Calculations on the Mo/o-Hf0.5Zr0.5O2/Mo stack in short circuit ((001)-oriented Pca2_1 film, (110)-oriented metal) (8 cation layers thick, ordered alloy, bcc Mo strained to match the film, abrupt interfaces, single domain, polarization relative to cubic fluorite, 1/2 extra N per outermost cation at the top interface, P pointing toward that interface) with RPBE on r2SCAN+rVV10 geometries (remark: not checked against measurements) yield an out-of-plane electric field in the film (negative when opposite to the polarization) of -0.3 MV/cm.
With RPBE on r2SCAN+rVV10 geometries, we obtain for a shorted capacitor of wurtzite AlN (0001) between V(110) electrodes (8 cation planes thick, bcc V strained to fit the film, abrupt single-domain model) (remark: not checked against measurements) an out-of-plane electric field in the film (negative when opposite to the polarization) of 5.8 MV/cm.